Q: What does TPSS give for lanthanum ruthenium germanide (LaRu2Ge2) (I4/mmm) (on the lattice of LaMn2Ge2)?
A: The density of states within about 0.2 eV of the Fermi level is 0.717 states/eV per atom.

Task: estimate the PBEsol result for SbSe2F (Amm2).
Answer: density of states within about 0.2 eV of the Fermi level 0.451 states/eV per atom

Q: What does r2SCAN+D4 give for In2NSb (P3m1)?
A: The density of states within about 0.2 eV of the Fermi level is 0.331 states/eV per atom and the mean Fermi velocity is 5.104 10⁵ m/s.

Task: estimate the vdW-DF result for TaMoP2Cl2 (P-6m2).
Answer: density of states within about 0.2 eV of the Fermi level 0.708 states/eV per atom